{"compound": "Cu2AlSe2S", "space_group": "Cc", "method": "DFT (r2SCAN)", "rms displacement along one axis at 298 K (Cu) [Å]": 0.118, "rms displacement along one axis at 298 K (Al) [Å]": 0.099, "rms displacement along one axis at 298 K (Se) [Å]": 0.099, "rms displacement along one axis at 298 K (S) [Å]": 0.095}
{"compound": "monoclinic AmI₂", "space_group": "P2₁/c, monoclinic", "method": "r2SCAN+rVV10", "rms displacement along one axis at 298 K (Am) [Å]": 0.136, "rms displacement along one axis at 298 K (I) [Å]": 0.144}
{"compound": "beta-HgB₄O₇", "method": "DFT (r2SCAN)", "rms displacement along one axis at 298 K (Hg) [Å]": 0.089, "rms displacement along one axis at 298 K (B) [Å]": 0.061, "rms displacement along one axis at 298 K (O) [Å]": 0.067}
{"compound": "trigonal KAg₃Mn(CN)₆", "space_group": "P312, trigonal", "method": "DFT (r2SCAN)", "rms displacement along one axis at 298 K (K) [Å]": 0.185, "rms displacement along one axis at 298 K (Ag) [Å]": 0.214, "rms displacement along one axis at 298 K (Mn) [Å]": 0.143, "rms displacement along one axis at 298 K (C) [Å]": 0.185, "rms displacement along one axis at 298 K (N) [Å]": 0.185}
{"compound": "orthorhombic AgCd₂GaS₄", "space_group": "Pmn2₁, orthorhombic", "method": "DFT (r2SCAN)", "rms displacement along one axis at 298 K (Ag) [Å]": 0.171, "rms displacement along one axis at 298 K (Cd) [Å]": 0.134, "rms displacement along one axis at 298 K (Ga) [Å]": 0.108, "rms displacement along one axis at 298 K (S) [Å]": 0.117}
{"compound": "rhombohedral Cm₆HfO₁₂", "space_group": "R3̄, rhombohedral", "method": "DFT (r2SCAN)", "rms displacement along one axis at 298 K (Cm) [Å]": 0.065, "rms displacement along one axis at 298 K (Hf) [Å]": 0.060, "rms displacement along one axis at 298 K (O) [Å]": 0.083}
{"compound": "monoclinic TlCrP₂O₇", "space_group": "P2₁/c, monoclinic", "method": "r2SCAN+U", "rms displacement along one axis at 298 K (Tl) [Å]": 0.132, "rms displacement along one axis at 298 K (Cr) [Å]": 0.064, "rms displacement along one axis at 298 K (P) [Å]": 0.068, "rms displacement along one axis at 298 K (O) [Å]": 0.098}
{"compound": "tetragonal ScSnNbO₆", "space_group": "P4₂nm, tetragonal", "method": "DFT (r2SCAN)", "rms displacement along one axis at 298 K (Sc) [Å]": 0.068, "rms displacement along one axis at 298 K (Sn) [Å]": 0.058, "rms displacement along one axis at 298 K (Nb) [Å]": 0.061, "rms displacement along one axis at 298 K (O) [Å]": 0.075}